DFT results

1. MgV2O6 (Amm2): PBE average electron effective mass 1.88 m₀
2. ScGe2SbS5 (P3m1): MS2 average electron effective mass 0.76 m₀
3. InAlO3 (Cm, #8): PBE average electron effective mass 0.24 m₀
4. In3AlGa2Se4Te2, 2D form: r2SCAN average electron effective mass 0.21 m₀
5. Li4H3O3Br (P21/m, #11): PBE average electron effective mass 0.55 m₀
6. W2S3Se (Cm): PBE+D3(BJ) (remark: doubtful) average electron effective mass 0.52 m₀
7. InSc3O6 (R3, #146): LDA average electron effective mass 0.60 m₀
8. K4SnSiO6 (P21/m, #11): r2SCAN (remark: doubtful) average electron effective mass 0.46 m₀